Simulation summary

Compound; Space group; Case; Method; Remark; γus (normal and lateral relaxation) [mJ/m²]; Normalized displacement at the GSFE curve maximum, with sideways relaxation also allowed
Cu3Au; Pm-3m; slip by 1/2[1-10] on (111), between atomic planes 2.19 Å apart, under 2% compressive biaxial strain in the plane; r²SCAN; not checked against measurements; 272; 0.73